First-principles data

Crystal	Space group	Case	Method	Remark	Oxygen-17 quadrupole coupling constant (QCC) [MHz]	Voronoi spin population of the atom [electrons]
orthorhombic hafnium(IV) oxide	Pca21	point defect In_Hf, charge +1, spin 1, about C1 symmetry, nucleus: O with 2 Hf at 2.03 to 2.14 Å, 1 O at 2.34 Å and 1 In at 2.44 Å, 2.97 Å from the atom with the most spin	r²SCAN on HSE06 geometries	a lower, rearranged state exists; the electron may be partly the host's own	-8.29	0.484